Calculated properties

Calculations on an O atom (bonded to 2 In and 1 Zn; 3.96 Å from the defect) at an O vacancy holding one H (charge -1; as H on metal; the missing O was bonded to 3 In and 1 Zn; nearest metals In at 1.7 Å, Zn at 2.0 Å, In at 2.5 Å, In at 2.7 Å and In at 2.8 Å) in InGaZnO$_{4}$ (amorphous, low density, 5.53 g/cm³) with r2SCAN meta-GGA (remark: such values missed their lab check; a learned potential made the glass; it may ionize in a larger cell; metals trap two of the electrons, and in HSE06 such forms are almost never as stable as charge +1) yield a ¹⁷O quadrupolar coupling constant C_Q of 5.05 MHz and a quadrupolar asymmetry parameter η$_{Q}$ of 0.33.